Simulation summary

* ordered Mg7Ga0.5Al0.5 (Amm2): DFT (r2SCAN) electric field gradient Vzz at Ga 2.09 ×10²¹ V/m², ηQ(Ga) 0.21, Ga quadrupolar coupling magnitude 8.65 MHz, highest zero-field quadrupole resonance frequency of the Ga nuclei 4.36 MHz, electric field gradient Vzz at Al 1.17 ×10²¹ V/m², ηQ(Al) 0.23
* C16H13FN2O2 (P-1): r²SCAN+rVV10 electric field gradient Vzz at F 27.3 ×10²¹ V/m², ηQ(F) 0.17
* CaCo3O(PO4)3 (P21/m): r²SCAN+U electric field gradient Vzz at Ca -1.88 ×10²¹ V/m², ηQ(Ca) 0.71, Ca quadrupolar coupling magnitude 1.86 MHz, highest zero-field quadrupole resonance frequency of the Ca nuclei 0.377 MHz
* YMg4Ni (Pmma): DFT (r2SCAN) electric field gradient Vzz at Y 4.50 ×10²¹ V/m², ηQ(Y) 0.15, electric field gradient Vzz at Ni 2.75 ×10²¹ V/m², ηQ(Ni) 0.81, Ni quadrupolar coupling magnitude 10.8 MHz, highest zero-field quadrupole resonance frequency of the Ni nuclei 5.94 MHz